First-principles data

VASP (PBEsol, Makov-Payne) gives threefold-coordinated oxygen vacancy in polar HfO₂ at Δμ(O) = −2 eV a trap depth of the first electron of 1.85 eV, an ionic relaxation energy for the first excess electron of 1.01 eV, an optical trap depth E_opt for the first electron of 2.86 eV, a U_eff of 0.431 eV and a binding energy of 0.000 eV.